Computed values

| Crystal | Space group | System | Theory | Remark | Result |
|---|---|---|---|---|---|
| 2H-MoS2 (P63/mmc) with Br on 2.08% of the S sites (7.7×10²⁰ cm⁻³) | - | bulk layered crystal, periodic array of neutral dopants, at the undoped r2SCAN+rVV10 lattice, site symmetry 3m | r²SCAN+rVV10 | not checked against measurements; another form is close in energy, and other methods may prefer it | ⟨d_NN⟩ around Br 2.632 Å; off-centre displacement of bromine 0.27 Å; total magnetic moment per dopant 0.77 μB; avg. NN bond length of the replaced host atom (undoped) 2.405 Å; average relative change in lattice parameter for an unconstrained cell 0.163 %; relative change in lattice parameter c on relaxing the cell 0.259 % |
| ZrSiO4 (zirconium silicate) | I41/amd | complex of a phosphorus substitutional on silicon and interstitial hydrogen, charge -1, spin 1/2, about C1 symmetry, nucleus: Si with 4 O at 1.62 to 1.63 Å, 3.01 Å from the atom with the most spin | DD-PBE0 on HSE06 geometries | this charge is never the stable one; the isotropic part lacks core polarization | ²⁹Si isotropic hyperfine coupling constant -0.65 MHz; ²⁹Si anisotropic HFCC A_aniso (A∥ = A_iso + 2A_aniso) -0.41 MHz |
| a-Ga-Zn-O (cation ratio Ga:Zn = 5:1) | - | Ga atom (neighbours O at 1.86, 1.87, 1.96 and 2.18 Å; H at 1.55 Å; nearest metal Ga at 2.77 Å; 1.55 Å from the defect) at interstitial H (charge -1; as H on metal; nearest metals Ga at 1.6 Å, Ga at 2.1 Å, Ga at 2.5 Å, Ga at 3.0 Å and Ga at 3.7 Å) | r²SCAN | such values missed their lab check; a learned potential made the glass; usually not the lowest form at this charge; includes a lasting rearrangement of the glass | ⁷¹Ga quadrupolar coupling constant C_Q -26.1 MHz; asymmetry η_Q of the quadrupole coupling tensor 0.35 |
| ScAl | Pm-3m | sodium diffusion by exchange with a vacancy, Al-site substitutional–vacancy pair, vacancy also on the Al site | RPBE on r²SCAN geometries | not checked against measurements; the whole cell distorts, so it may depend on the cell's size; an upper bound; activation energies built on it missed their lab check | migration barrier in all three dimensions 2.54 eV; E_saddle,max (solute hops) − E_min (solute–vacancy pair) 1.14 eV |
| SiO2/4H-SiC structure (polar faces) after nitridation | - | O atom (bonded to 2 Si at 1.61 to 1.62 Å with an angle of 136°; 2.2 Å from the defect's centre; 2.2 Å into the amorphous SiO2 from the interface at the C face (000-1) of 4H-SiC) at an O vacancy (charge 0; 3.4 Å into the amorphous SiO2 from the interface at the C face (000-1) of 4H-SiC) in a stack | PBEsol ΔSCF on HSE06 geometries | atoms' shifts narrowly missed their lab check; one small model of the interface | O 1s binding energy shift with respect to the same atom without the defect 0.02 eV; O 1s core-level shift in the initial-state approximation, with respect to the same atom in the absence of the defect 0.25 eV; screening part of the defect-induced O 1s core-level shift (same atom, with vs. without the defect) -0.23 eV |
| hydroxylated rutile SnO2(110) (4.7 terminal OH nm⁻², 4.7 bridging OH nm⁻²) | - | reaction O-H* + ZnEt2 → O-ZnEt* + C2H6 (first ligand exchange), in-plane supercell area 1.29 nm² | r²SCAN+rVV10 | charge probably enters the slab's conduction band, so it's sensitive to the k-mesh and method; sensitive to the slab's thickness; the path was followed in a higher electronic state; the surface has already gained unpaired spins | ΔZPE‡ (transition state minus adsorbed state) -0.11 eV; ZPE(adsorbed state before reaction) − ZPE(separated reactants) -0.02 eV |
| amorphous InGaZnO_x (In/Ga/Zn molar ratio 2/1/3) | - | Zn atom (bonded to 4 O; 2.49 Å from the defect) at interstitial H (charge -1; as H on metal; nearest metals Zn at 1.7 Å, Zn at 1.9 Å, Zn at 2.5 Å, Zn at 2.8 Å and Zn at 3.1 Å) | r²SCAN | such values missed their lab check; a learned potential made the glass; usually not the lowest form at this charge; includes a lasting rearrangement of the glass | ⁶⁷Zn quadrupolar coupling constant C_Q -15.8 MHz; asymmetry η_Q of the quadrupole coupling tensor 0.88 |
| Ta2N (ditantalum nitride) | P-3m1 | freestanding 1.78 nm (10-10) film, 20-atomic-layer slab with two Ta-terminated surfaces, each cleaved 0.89 Å above the underlying Ta layer | PBEsol on rescaled r²SCAN geometries | not checked against measurements | per-atom excess energy E_exc vs. bulk (0 K, extra atoms vs. Ta metal) 0.271 eV atom⁻¹; excess energy per unit nominal surface area at 0 K with metallic tantalum as the reference for surplus atoms 2.91 J m⁻² |
| aqueous [Pt(C3H2O4)(OH)(H2O)]⁻ | - | square planar, singlet, ligand bound by 2 carboxyl O; ligand, in any protonation state: malonate | ωB97M-V/SMD//B3LYP-D4 with no outer waters | - | lowest platinum–carboxyl oxygen Wiberg bond order 0.34; largest Wiberg index of the Pt–O bonds to carboxyl donor atoms 0.43; WBI(Pt–OH) 0.49; Pt–OH₂ bond order (Wiberg) 0.31 |
| amorphous InGaZnO_x (In/Ga/Zn molar ratio 5/1/6) | - | Zn atom (neighbours O at 1.99, 2.06 and 2.07 Å; H at 1.64 Å; nearest metal In at 2.90 Å; 1.64 Å from the defect) at an O vacancy with one H 2.7 Å away (charge -1; as H on metal; the missing O was bonded to 1 In, 1 Ga and 1 Zn; the metals nearest to the vacant site are Ga at 1.6 Å, Zn at 1.7 Å, In at 2.3 Å, Zn at 3.2 Å and Zn at 3.7 Å) | HSE06 on r²SCAN geometries | such values missed their lab check; a learned potential made the glass; it may ionize in a larger cell; metals trap two of the electrons, and in HSE06 such forms are almost never as stable as charge +1 | ⁶⁷Zn quadrupolar coupling constant C_Q -17.1 MHz; asymmetry η_Q of the quadrupole coupling tensor 0.61 |
| bare AlAs(110) | - | reaction H2S(g) → SH* + H* (dissociative adsorption; SH goes to the Al atom and H to the As atom) at two bonded surface atoms (bare Al and bare As), A_cell = 1.36 nm² | r²SCAN+rVV10 | not checked against measurements | reactant adsorption energy (negative if bound) -1.10 eV; product energy relative to the isolated reactants -1.29 eV |
| amorphous Ga2O3 | - | O atom (neighbours Ga at 1.84 Å (which has 4 O), Ga at 1.92 Å (4 O), Ga at 1.95 Å (4 O)), defect-free, quenched sample 7, rearranged to a lower form, 1 eV broadening, energy scale calibrated to ZnO's measured peak | LAK with a full core hole on r²SCAN geometries | not checked against measurements; a learned potential made the glass | X-ray absorption cross-section σ at O K-edge peak 1 of 2 1.66 Mb; O K-edge absorption cross section at the 2nd of 2 peaks 0.49 Mb |
| ZnO (zinc oxide) | - | phosphorus substitutional on oxygen, net magnetization 0 μB (q = +1), 1 μB (q = 0) | HSE06 | one charge is never the lowest (negative U); a lower electronic state was found; one vibration describes it poorly; such barriers missed their lab check, and real ones can be far lower | classical electron capture barrier at charge +1 from the configuration coordinate diagram 0.45 eV; classical activation energy for hole capture at charge 0, from the CC diagram 0.00 eV |
| reaction of the F⁻ anion with GaCl2(H2O)–NHGa(OH)2(H2O) (model compound for GaN) that cleaves the Ga–N linkage in water | - | pathway with the entering group first bound to the metal, at 1 M etchant with 3 more explicit waters | ωB97M-V/SMD//B3LYP-D4 | this method missed its lab check; the metal has fewer neighbors than in many solids, so may react far more easily than its film; the metal may hold too few waters; ωB97M-V's barriers on metals are below measured ones; forms with a further bridge, which can be much lower, were left out | gas-phase electronic component of the free-energy barrier at 25 °C 31.3 kJ mol⁻¹; solvation part of ΔG_act (continuum model, T = 25 °C) 27.5 kJ mol⁻¹; ΔZPE term of the free-energy barrier ΔG‡ at 25 °C -5.8 kJ mol⁻¹; ΔH_therm contribution to ΔG‡(25 °C) -2.0 kJ mol⁻¹; -TΔS term in the Gibbs free energy barrier at 25 °C 3.6 kJ mol⁻¹ |
| an O vacancy near the interface of SiO2 on relaxed Si0.25Ge0.75(001) | - | 1.5 Å into the amorphous SiO2 from interface 1, at a site bonded to 2 Si, Fermi level at the VBM of Si0.25Ge0.75, against O2 molecules | r²SCAN | one site in one model; not converged with the cell's size; not checked against measurements | formation energy of the +2 charge state 7.31 eV |
| self-trapped holes (a peroxide at charge +2) in amorphous InGaZnO4 (cooled at 3 K/ps) | - | charge +2, as a peroxide ion, with O bonded to Ga at 1.93 Å, Ga at 1.98 Å, Zn at 2.48 Å, and O bonded to Zn at 1.97 Å, Zn at 2.07 Å | r²SCAN | a learned potential made the glass | bond distance R_O–O 1.490 Å; highest harmonic vibrational frequency of the defect atoms (host fixed) 854 cm^-1; mean atoms-in-molecules (AIM) charge of that oxygen -0.71 e |